* (001) silicon with Hf0.5Zr0.5O2 over an interlayer of SiO2, O vacancy (charge 0; 2.8 Å into the amorphous Hf0.5Zr0.5O2 from the SiO2/Hf0.5Zr0.5O2 interface nearest the channel's lower face; nearest its centre are Hf at 2.1 Å, Zr at 2.1 Å and Zr at 2.3 Å) in a stack: PBEsol on HSE06 geometries (remark: atoms' shifts narrowly missed their lab check; one small model of the interface) initial-state contribution to the defect-induced Hf 4f binding-energy shift of an atom 3.6 Å from the defect's center -0.01 eV, defect-induced initial-state O 1s binding-energy shift averaged over 2 atoms 3.7 Å from the defect center 0.00 eV, initial-state contribution to the defect-induced O 1s binding-energy shift of an atom 3.9 Å from the defect's center 0.00 eV
* o-Hf0.5Zr0.5O2 layer with TiN(111) contacts on both sides and a surplus of 5.6 O atoms per nm², interstitial O (1.2 Å outside the electrode's outer plane that the polarization points towards; nearest its centre are O at 0.0 Å, Hf at 2.0 Å and Ti at 2.1 Å) in a stack: PBEsol on r2SCAN geometries (remark: atoms' shifts narrowly missed their lab check; one small model of the interface; the oxide has a head-to-head domain wall; includes a wider rearrangement of the stack; atoms move off their sites) initial-state contribution to the defect-induced Hf 4f binding-energy shift of an atom 2.0 Å from the defect's center 0.20 eV, defect-induced initial-state Ti 2p binding-energy shift averaged over 3 atoms 2.1 Å from the defect center 0.00 eV, initial-state contribution to the defect-induced O 1s binding-energy shift of an atom 2.7 Å from the defect's center -0.22 eV, initial-state contribution to the defect-induced O 1s binding-energy shift of an atom 2.8 Å from the defect's center -0.03 eV, defect-induced initial-state N 1s binding-energy shift averaged over 2 atoms 2.9 Å from the defect center 0.01 eV, initial-state contribution to the defect-induced O 1s binding-energy shift of an atom 2.9 Å from the defect's center 0.28 eV
* HfO2 on Ge(001), Ge dangling bond (backed by three Ge) with added Cl (charge 0; 0.2 Å into the amorphous HfO2 from the interface; nearest its centre are Cl at 1.1 Å, Ge at 1.1 Å and Ge at 3.0 Å) in a stack: PBEsol on HSE06 geometries (remark: atoms' shifts narrowly missed their lab check; one small model of the interface; includes a wider rearrangement of the stack) initial-state contribution to the defect-induced Hf 4f binding-energy shift of an atom 4.1 Å from the defect's center 0.23 eV, initial-state contribution to the defect-induced O 1s binding-energy shift of an atom 4.1 Å from the defect's center -0.14 eV, initial-state contribution to the defect-induced O 1s binding-energy shift of an atom 4.4 Å from the defect's center 0.16 eV, defect-induced initial-state Ge 2p binding-energy shift averaged over 2 atoms 4.5 Å from the defect center 0.08 eV
* Ti3AlC(001)/m-HfO2(001)/Ti3AlC(001) MIM structure, interstitial O (1.9 Å into the monoclinic HfO2(001) from the electrode's outer plane; nearest its centre are O at 0.0 Å, Al at 1.9 Å and Hf at 2.0 Å) in a stack: PBEsol on r2SCAN geometries (remark: atoms' shifts narrowly missed their lab check; one small model of the interface; the stack's own moments are left out) initial-state contribution to the defect-induced Hf 4f binding-energy shift of an atom 3.8 Å from the defect's center -0.05 eV